HfNb4C2N3 [No. 160] was studied in r2SCAN, where its theoretical bandgap energy equals 0.00 eV.

Within HSEsol, InCuSc2O4 [P-6m2] is found to have a theoretical bandgap energy of 0.00 eV.

Pb2LaTaO6 [No. 123] was studied in vdW-DF-C09, where its theoretical bandgap energy equals 0.00 eV.

Within PBEsol, MgCuW2O8 [P2] is found to have a spin polarization ratio near the Fermi energy of -80.29 %.

Within MACE-MPA-0+D3(BJ) (machine-learned potential), LuYAl2O6 [Imm2] is found to have a softest optical mode frequency at q = 0 (negative if unstable) of 73.74 1/cm.

Within PBE, CrMoO6 [No. 11] is found to have a harmonic average of the effective mass of holes over crystal directions of 2.108 mₑ.

Ru6GeAs [No. 166] was studied in PW91 (remark: doubtful: it includes the strain energy of another functional's geometry), where its ΔE_f equals 0.21 eV per atom.

Within PBEsol, L11 PtAg [R-3m] is found to have an average volume per atom of 15.6 Å³ per atom.